Computed values

Compound; Symmetry; Case; Theory; Remark; Result
elemental tantalum (Ta); -; (110) thin film, about 14 Å thick, with titanium in place of the outermost tantalum; PBEsol; -; "mean nearest-neighbour distance 2.745 angstrom; separation of the outermost nuclei along the surface normal 11.27 angstrom; nearest-neighbor distance between a substituted site and the rest of the film 2.697 angstrom"
Janus SnSSe; P3m1; two-dimensional crystal, 2 layers thick; HSE06@PBE; doubtful; valence band maximum below the vacuum level 6.30 eV